Formula & Symmetry & Case & Functional & Remark & Result \\
\hline
CuBiSeCl2 & Cmcm & lattice parameters set to CuBiSCl2 values & rev-vdW-DF2 & doubtful & directional harmonic mean hole mass ⟨1/mh*⟩⁻¹ 1.126 m_0 \\
Mg4ZnSe5 & C2/m & - & PBEsol & - & mean atomic volume 20.4 Å^3/atom \\